First-principles data

initially bare MgO(100), with O replaced by 2 F at 5.7 per nm², recoil ejection of MgF from the surface, MgF (bridging ligands included) given a 16.85 eV kick normal to and out of the surface, 1 Mg-O, 3 Mg-F and 2 F-Mg bonds to the surface, Mg lying 0.16 Å below the top atom, 1.41 nm² lateral cell, 0 K, one MD run by r2SCAN molecular dynamics → kinetic energy of the MgF along the normal (at 50.87 fs) 5.80 eV, kinetic energy of the MgF along the normal (at 61.46 fs) 4.48 eV, kinetic energy of the MgF along the normal (at 73.65 fs) 3.21 eV, kinetic energy of the MgF along the normal (at 89.45 fs) 2.00 eV, kinetic energy of the MgF along the normal (at 108.72 fs) 1.20 eV, kinetic energy of the MgF along the normal (at 131.62 fs) 0.85 eV